DFT results

Formula; Symmetry; Method; K0 [GPa]
IrRhZnAl; F-43m; PET-MAD-S 1.6 (machine-learned potential); 198
Ir1 Mn1 Ni1 Sn1; #47; MACE-MPA-0 (machine-learned potential); 163
Ga2 N4 Sn1 Zn1; #6; MACE-MPA-0+D3(BJ) (machine-learned potential); 154
Hf3ZrCN3; P3m1; PET-OMat-S (machine-learned potential); 233
ordered Ca2MgTe2.5S0.5; #12; HSE06; 43
Cu10 Pt1 Rh1; #12; SevenNet-l3i5 (machine-learned potential); 164
In1 Pt1 Rh1 Zr1; #119; GGA-PBEsol; 186
In2 Ni1 Pd1; #225; LDA; 153